DFT results

- amorphous InGaZnO4, Zn atom (with a share of the trapped electrons; neighbours O at 1.96 and 2.00 Å; nearest metal Ga at 2.49 Å; 1.65 Å from the defect) at an O vacancy (charge 0; the missing O was bonded to 2 Ga and 2 Zn; nearest metals Ga at 1.4 Å, Zn at 1.6 Å, Zn at 2.3 Å, Ga at 2.4 Å and Zn at 3.5 Å): LAK ΔSCF on r2SCAN geometries (remark: not checked against measurements; a learned potential made the glass) core-level Zn 2p binding-energy shift (relative to its element's mean in the defect-free film) 0.26 eV